First-principles data

| Crystal | Symmetry | System | Method | Remark | Magnetic moment [Bohr magnetons per atom] |
|---|---|---|---|---|---|
| BaSrOsRhO6 | R3 | - | r2SCAN | - | 0.3 |
| CrIr2Rh | I4/mmm | - | PBEsol | - | 0.2 |
| NpOI | P4/nmm | 2D sheet, 2-layer | LDA+U | - | 1.3 |
| Fe5Sn | P-3m1 | - | SOGGA | - | 2.0 |
| MnFe2PtNi2(1 1 0) surface | P4mm | film 5.6 angstroms in thickness | HSE06 | not the ground state; doubtful: the cells may be in different spin or electronic states, so their differences needn't come from the stated change | 2.1 |
| B1 NpSb(0 0 1) surface | - | film 18.4 angstroms in thickness | PBEsol | - | 2.0 |
| FeIn2Se4(1 0 1) surface | I-42m | film 5.1 angstroms in thickness | r2SCAN+rVV10 | - | 0.6 |
| D019 MoCo3 | - | - | PBEsol | - | 0.2 |
| NaLiMn3Te4 | Cm | - | HSE06 | - | 1.7 |
| Hf2CoNi6 | C2/m | (001) surface, 17.8 Å film | optPBE-vdW | - | 0.1 |
| GdNbO4(0 0 1) surface | I41/a | film 8.3 angstroms in thickness | PBEsol | - | 1.2 |
| Mn4NiAuN2 | P-6m2 | - | HSE06 | - | 1.6 |
| Ni8Ga2Sb | - | (001)-oriented film, about 11 Å thick, orientation given in the ordered crystal's axes, with cobalt in place of the outermost nickel | r2SCAN | - | 0.2 |
| CaIr2O6 | P-31m | (11-20) surface, 7.9 Å film | PBEsol | - | 0.0 |
| Hf5MnFe4 | P4/mmm | - | MS1 | - | 0.0 |
| LiMgPdSn-type TiFeCoSn(1 1 0) surface | - | film 6.3 angstroms in thickness | LDA | doubtful | 0.2 |